Relaxed structures from a DFT study of the etch step *OH + *OH → *O + H2O(g) (H2O forming from OH and a neighbouring OH; once the site has reacted with 2 HCl) on bare monoclinic ZrO2(001)

They can include metastable forms, forms that only their symmetry keeps from distorting, and reference structures, such as a clean host or a free molecule. Many lattices were held, and may come from another functional. Learned potentials proposed many of the starting structures, and made any amorphous part.

A slab (1 Cl, 1 H, 64 O and 32 Zr atoms), relaxed in r2SCAN+rVV10 with the first 24 atoms held:
98
Lattice="10.2553 0 0 0 10.4642 0 0 0 25" pbc="T T F"
O 4.068 3.734 6
O 9.196 3.734 6
O 4.068 8.966 6
O 9.196 8.966 6
O 1.314 1.067 6.239
O 6.441 1.067 6.239
O 1.314 6.299 6.239
O 6.441 6.299 6.239
Zr 2.827 5.001 6.896
Zr 7.954 5.001 6.896
Zr 2.827 10.233 6.896
Zr 7.954 10.233 6.896
Zr 0.121 2.426 7.085
Zr 5.249 2.426 7.085
Zr 0.121 7.658 7.085
Zr 5.249 7.658 7.085
O 1.55 3.726 7.686
O 6.678 3.726 7.686
O 1.55 8.959 7.686
O 6.678 8.959 7.686
O 3.697 1.302 7.989
O 8.825 1.302 7.989
O 3.697 6.534 7.989
O 8.825 6.534 7.989
O 3.958 3.997 8.583
O 9.084 3.989 8.616
O 3.955 9.217 8.604
O 9.079 9.232 8.615
O 0.929 1.578 8.972
O 6.062 1.58 8.957
O 0.928 6.809 8.988
O 6.054 6.824 8.972
Zr 2.507 2.83 9.484
Zr 7.624 2.832 9.507
Zr 2.493 8.073 9.505
Zr 7.621 8.07 9.506
Zr 4.83 0.22 9.804
Zr 9.925 0.249 9.818
Zr 4.803 5.471 9.807
Zr 9.942 5.454 9.832
O 6.385 4.217 10.314
O 1.216 9.418 10.347
O 1.209 4.133 10.375
O 6.363 9.393 10.364
O 3.288 1.318 10.714
O 8.387 1.313 10.722
O 3.248 6.553 10.745
O 8.394 6.554 10.748
O 3.639 3.897 11.146
O 3.593 9.111 11.225
O 8.772 3.901 11.257
O 8.74 9.119 11.25
O 5.695 1.052 11.596
O 0.532 1.075 11.686
O 0.499 6.246 11.696
O 5.629 6.285 11.664
Zr 7.22 5.018 12.146
Zr 2.065 10.202 12.147
Zr 2.104 4.959 12.161
Zr 7.231 10.265 12.175
Zr 4.451 2.427 12.405
Zr 9.609 2.48 12.547
Zr 4.342 7.604 12.517
Zr 9.51 7.626 12.493
O 6.053 3.596 12.918
O 0.777 8.894 13.02
O 5.806 9.043 13.062
O 0.884 3.711 13.183
O 2.942 1.266 13.323
O 8.134 1.308 13.357
O 2.859 6.423 13.398
O 7.93 6.585 13.389
O 3.387 3.849 13.764
O 3.138 9.13 13.914
O 8.318 4.037 13.983
O 8.255 9.233 13.954
O 5.368 1.527 14.237
O 5.213 6.811 14.332
O 0.247 1.625 14.448
O 0.091 6.757 14.412
Zr 2.029 2.54 14.801
Zr 6.665 8.109 14.848
Zr 6.789 2.837 14.862
Zr 1.569 8.079 14.937
Zr 4.233 0.069 14.962
Zr 9.17 0.279 15.088
Zr 3.923 5.412 15.125
Zr 8.878 5.675 15.15
O 5.615 4.244 15.628
O 0.359 9.426 15.769
O 2.939 1.168 15.938
O 5.595 9.413 15.864
O 7.867 1.464 15.967
O 2.798 6.898 15.979
O 2.468 4.12 16.116
O 7.743 6.928 16.059
H 1.863 4.446 16.796
Cl 9.742 4.198 16.906

A slab (2 Cl, 2 H, 64 O and 32 Zr atoms), relaxed in r2SCAN+rVV10 with the first 24 atoms held:
100
Lattice="10.2553 0 0 0 10.4642 0 0 0 25" pbc="T T F"
O 4.068 3.734 6
O 9.196 3.734 6
O 4.068 8.966 6
O 9.196 8.966 6
O 1.314 1.067 6.239
O 6.441 1.067 6.239
O 1.314 6.299 6.239
O 6.441 6.299 6.239
Zr 2.827 5.001 6.896
Zr 7.954 5.001 6.896
Zr 2.827 10.233 6.896
Zr 7.954 10.233 6.896
Zr 0.121 2.426 7.085
Zr 5.249 2.426 7.085
Zr 0.121 7.658 7.085
Zr 5.249 7.658 7.085
O 1.55 3.726 7.686
O 6.678 3.726 7.686
O 1.55 8.959 7.686
O 6.678 8.959 7.686
O 3.697 1.302 7.989
O 8.825 1.302 7.989
O 3.697 6.534 7.989
O 8.825 6.534 7.989
O 3.954 3.993 8.594
O 9.09 3.992 8.586
O 3.951 9.227 8.613
O 9.078 9.221 8.605
O 0.935 1.573 8.952
O 6.058 1.57 8.966
O 0.933 6.81 8.98
O 6.061 6.808 8.974
Zr 2.502 2.827 9.494
Zr 7.641 2.815 9.484
Zr 2.49 8.075 9.51
Zr 7.62 8.069 9.503
Zr 4.805 0.238 9.821
Zr 9.939 0.235 9.803
Zr 4.807 5.462 9.814
Zr 9.944 5.452 9.818
O 6.346 4.146 10.346
O 1.225 4.153 10.37
O 1.214 9.396 10.369
O 6.333 9.39 10.373
O 3.271 1.315 10.719
O 8.397 1.292 10.699
O 8.379 6.538 10.749
O 3.254 6.551 10.751
O 3.65 3.903 11.176
O 8.779 3.879 11.151
O 3.584 9.117 11.239
O 8.709 9.095 11.224
O 0.576 1.088 11.603
O 5.68 1.081 11.662
O 0.49 6.263 11.683
O 5.627 6.265 11.667
Zr 7.234 4.966 12.115
Zr 2.123 4.999 12.167
Zr 2.071 10.245 12.159
Zr 7.2 10.221 12.153
Zr 4.496 2.516 12.479
Zr 9.661 2.496 12.47
Zr 4.348 7.604 12.511
Zr 9.454 7.594 12.503
O 0.643 9.021 13.043
O 0.953 3.663 13.104
O 6.056 3.676 13.086
O 5.78 9.034 13.085
O 3.01 1.334 13.34
O 8.151 1.288 13.307
O 7.877 6.488 13.404
O 2.775 6.551 13.409
O 8.511 3.91 13.756
O 3.345 4.002 13.809
O 3.083 9.181 13.909
O 8.212 9.161 13.901
O 0.342 1.521 14.302
O 0.01 6.764 14.343
O 5.17 6.784 14.344
O 5.397 1.632 14.414
Zr 2.035 2.61 14.832
Zr 7.158 2.566 14.753
Zr 1.472 8.085 14.845
Zr 6.622 8.083 14.909
Zr 4.193 0.112 14.973
Zr 9.348 0.112 14.954
Zr 8.792 5.564 15.122
Zr 3.723 5.632 15.258
O 0.374 9.364 15.85
O 2.828 1.115 15.929
O 8.072 1.242 15.927
O 7.201 4.274 15.927
O 5.523 9.404 15.865
O 2.47 6.861 16.036
O 7.886 7.017 16.025
O 3.124 3.836 16.241
Cl 0.198 4.03 16.327
H 6.581 4.694 16.574
H 3.033 3.788 17.199
Cl 5.133 5.862 17.316

A slab (2 Cl, 2 H, 64 O and 32 Zr atoms), relaxed in r2SCAN+rVV10 with the first 24 atoms held:
100
Lattice="10.2553 0 0 0 10.4642 0 0 0 25" pbc="T T F"
O 4.068 3.734 6
O 9.196 3.734 6
O 4.068 8.966 6
O 9.196 8.966 6
O 1.314 1.067 6.239
O 6.441 1.067 6.239
O 1.314 6.299 6.239
O 6.441 6.299 6.239
Zr 2.827 5.001 6.896
Zr 7.954 5.001 6.896
Zr 2.827 10.233 6.896
Zr 7.954 10.233 6.896
Zr 0.121 2.426 7.085
Zr 5.249 2.426 7.085
Zr 0.121 7.658 7.085
Zr 5.249 7.658 7.085
O 1.55 3.726 7.686
O 6.678 3.726 7.686
O 1.55 8.959 7.686
O 6.678 8.959 7.686
O 3.697 1.302 7.989
O 8.825 1.302 7.989
O 3.697 6.534 7.989
O 8.825 6.534 7.989
O 3.947 3.988 8.625
O 9.091 3.995 8.577
O 3.95 9.228 8.615
O 9.07 9.218 8.615
O 0.94 1.576 8.949
O 6.072 1.558 8.951
O 0.932 6.818 8.972
O 6.065 6.799 8.966
Zr 2.486 2.839 9.518
Zr 7.638 2.822 9.475
Zr 2.485 8.079 9.508
Zr 7.608 8.073 9.518
Zr 4.801 0.249 9.812
Zr 9.948 0.232 9.798
Zr 4.806 5.468 9.823
Zr 9.941 5.463 9.809
O 6.325 4.126 10.359
O 1.244 4.2 10.355
O 1.209 9.388 10.375
O 6.309 9.378 10.389
O 3.3 1.349 10.721
O 8.431 1.323 10.702
O 3.265 6.574 10.747
O 8.378 6.541 10.761
O 8.774 3.893 11.12
O 8.691 9.095 11.248
O 3.578 9.15 11.248
O 3.639 3.947 11.286
O 0.597 1.081 11.575
O 5.708 1.109 11.633
O 5.661 6.299 11.632
O 0.493 6.28 11.671
Zr 7.241 4.97 12.111
Zr 2.091 5.043 12.203
Zr 2.052 10.234 12.178
Zr 7.183 10.199 12.185
Zr 9.609 2.459 12.408
Zr 4.539 2.495 12.488
Zr 4.386 7.632 12.469
Zr 9.432 7.575 12.539
O 0.967 3.604 13.01
O 0.639 8.996 13.047
O 6.029 3.738 13.116
O 5.773 9.048 13.119
O 3.005 1.346 13.332
O 8.145 1.255 13.299
O 7.871 6.448 13.437
O 2.831 6.591 13.404
O 8.563 3.87 13.71
O 8.193 9.132 13.932
O 3.065 9.233 13.972
O 3.258 4.05 14.093
O 0.332 1.452 14.22
O 5.416 1.635 14.34
O 0.029 6.721 14.317
O 5.214 6.792 14.259
Zr 1.92 2.581 14.739
Zr 7.187 2.616 14.762
Zr 1.468 8.046 14.84
Zr 9.326 0.073 14.954
Zr 4.175 0.207 14.995
Zr 6.581 8.099 15.031
Zr 8.734 5.532 15.174
Zr 3.859 5.739 15.269
O 0.413 9.37 15.839
O 5.599 9.609 15.839
O 8.137 1.282 15.926
O 7.233 4.283 15.88
O 2.904 1.377 15.967
O 2.444 6.772 16.032
O 8.027 7.12 16.006
Cl 0.498 4.115 16.295
H 5.813 4.24 16.395
O 4.788 4.054 16.488
Cl 5.248 6.879 17.148
H 4.622 4.096 17.439

A slab (2 Cl, 63 O and 32 Zr atoms), relaxed in r2SCAN+rVV10 with the first 24 atoms held:
97
Lattice="10.2553 0 0 0 10.4642 0 0 0 25" pbc="T T F"
O 4.068 3.734 6
O 9.196 3.734 6
O 4.068 8.966 6
O 9.196 8.966 6
O 1.314 1.067 6.239
O 6.441 1.067 6.239
O 1.314 6.299 6.239
O 6.441 6.299 6.239
Zr 2.827 5.001 6.896
Zr 7.954 5.001 6.896
Zr 2.827 10.233 6.896
Zr 7.954 10.233 6.896
Zr 0.121 2.426 7.085
Zr 5.249 2.426 7.085
Zr 0.121 7.658 7.085
Zr 5.249 7.658 7.085
O 1.55 3.726 7.686
O 6.678 3.726 7.686
O 1.55 8.959 7.686
O 6.678 8.959 7.686
O 3.697 1.302 7.989
O 8.825 1.302 7.989
O 3.697 6.534 7.989
O 8.825 6.534 7.989
O 3.959 3.996 8.577
O 9.083 3.994 8.61
O 3.95 9.218 8.608
O 9.084 9.228 8.605
O 0.931 1.575 8.961
O 6.06 1.579 8.957
O 0.928 6.81 8.988
O 6.054 6.818 8.981
Zr 2.508 2.825 9.48
Zr 7.63 2.825 9.501
Zr 2.49 8.074 9.514
Zr 7.625 8.068 9.498
Zr 4.819 0.228 9.804
Zr 9.932 0.243 9.811
Zr 4.805 5.46 9.811
Zr 9.934 5.461 9.835
O 6.365 4.181 10.336
O 1.208 4.14 10.373
O 1.218 9.413 10.362
O 6.359 9.399 10.353
O 3.273 1.302 10.707
O 8.393 1.3 10.71
O 8.381 6.554 10.749
O 3.238 6.537 10.767
O 3.644 3.884 11.119
O 8.772 3.899 11.224
O 3.59 9.096 11.233
O 8.731 9.114 11.224
O 5.691 1.058 11.608
O 0.561 1.104 11.65
O 0.494 6.277 11.694
O 5.603 6.251 11.686
Zr 2.124 4.98 12.13
Zr 2.096 10.243 12.149
Zr 7.21 10.244 12.143
Zr 7.218 4.99 12.154
Zr 4.481 2.479 12.433
Zr 9.661 2.507 12.514
Zr 4.335 7.588 12.543
Zr 9.479 7.634 12.5
O 6.084 3.6 13.013
O 5.811 8.993 13.024
O 0.896 3.745 13.141
O 0.68 9.024 13.055
O 3.009 1.294 13.324
O 8.13 1.335 13.328
O 2.727 6.501 13.447
O 7.915 6.547 13.39
O 3.415 3.928 13.696
O 8.386 4.004 13.915
O 3.111 9.183 13.897
O 8.239 9.198 13.901
O 5.449 1.526 14.285
O 0.261 1.638 14.395
O 0.057 6.796 14.422
O 5.135 6.8 14.368
Zr 7.095 2.562 14.781
Zr 2.031 2.678 14.821
Zr 1.54 8.132 14.892
Zr 6.596 8.099 14.854
Zr 4.186 0.143 14.979
Zr 9.324 0.148 14.986
Zr 3.578 5.532 15.199
Zr 8.863 5.669 15.153
O 0.41 9.431 15.85
O 5.523 9.41 15.837
O 7.958 1.198 15.931
O 2.246 4.26 15.948
O 2.954 1.28 15.953
O 7.747 6.958 16.035
O 2.724 7.081 16.059
Cl 5.709 4.247 16.218
Cl 9.277 3.971 16.844

A slab (2 Cl, 63 O and 32 Zr atoms), relaxed in r2SCAN+rVV10 with the first 24 atoms held:
97
Lattice="10.2553 0 0 0 10.4642 0 0 0 25" pbc="T T F"
O 4.068 3.734 6
O 9.196 3.734 6
O 4.068 8.966 6
O 9.196 8.966 6
O 1.314 1.067 6.239
O 6.441 1.067 6.239
O 1.314 6.299 6.239
O 6.441 6.299 6.239
Zr 2.827 5.001 6.896
Zr 7.954 5.001 6.896
Zr 2.827 10.233 6.896
Zr 7.954 10.233 6.896
Zr 0.121 2.426 7.085
Zr 5.249 2.426 7.085
Zr 0.121 7.658 7.085
Zr 5.249 7.658 7.085
O 1.55 3.726 7.686
O 6.678 3.726 7.686
O 1.55 8.959 7.686
O 6.678 8.959 7.686
O 3.697 1.302 7.989
O 8.825 1.302 7.989
O 3.697 6.534 7.989
O 8.825 6.534 7.989
O 3.956 3.994 8.608
O 9.087 3.996 8.576
O 3.956 9.228 8.605
O 9.078 9.219 8.608
O 0.931 1.579 8.958
O 6.057 1.576 8.963
O 0.926 6.818 8.981
O 6.054 6.811 8.988
Zr 2.503 2.826 9.5
Zr 7.636 2.825 9.48
Zr 2.496 8.069 9.498
Zr 7.617 8.074 9.513
Zr 4.804 0.241 9.812
Zr 9.945 0.229 9.805
Zr 4.805 5.461 9.834
Zr 9.931 5.46 9.812
O 1.235 4.181 10.336
O 6.338 4.144 10.368
O 1.231 9.4 10.352
O 6.345 9.412 10.362
O 3.264 1.302 10.712
O 8.397 1.301 10.707
O 8.364 6.537 10.767
O 3.251 6.555 10.75
O 8.772 3.883 11.119
O 3.643 3.899 11.217
O 3.602 9.115 11.224
O 8.717 9.095 11.233
O 0.559 1.057 11.611
O 5.684 1.099 11.654
O 0.473 6.25 11.688
O 5.618 6.274 11.696
Zr 7.249 4.98 12.128
Zr 2.08 10.244 12.144
Zr 7.223 10.243 12.148
Zr 2.088 4.988 12.153
Zr 9.609 2.481 12.437
Zr 4.524 2.505 12.509
Zr 4.35 7.635 12.499
Zr 9.46 7.587 12.543
O 0.953 3.602 13.017
O 0.683 8.989 13.022
O 6.021 3.738 13.128
O 5.807 9.022 13.053
O 2.994 1.337 13.332
O 8.135 1.293 13.324
O 2.783 6.547 13.391
O 7.848 6.504 13.446
O 8.536 3.929 13.696
O 3.256 4.007 13.902
O 3.107 9.197 13.899
O 8.236 9.187 13.897
O 0.32 1.532 14.29
O 5.375 1.646 14.399
O 5.184 6.796 14.424
O 10.253 6.8 14.371
Zr 1.968 2.57 14.792
Zr 7.148 2.679 14.813
Zr 1.46 8.099 14.854
Zr 6.664 8.139 14.891
Zr 4.185 0.148 14.985
Zr 9.309 0.151 14.981
Zr 3.728 5.672 15.146
Zr 8.688 5.536 15.199
O 0.387 9.411 15.836
O 5.529 9.435 15.849
O 2.809 1.18 15.929
O 7.319 4.279 15.923
O 8.077 1.289 15.952
O 2.615 6.958 16.033
O 7.851 7.093 16.06
Cl 0.529 4.236 16.22
Cl 4.008 3.932 16.835
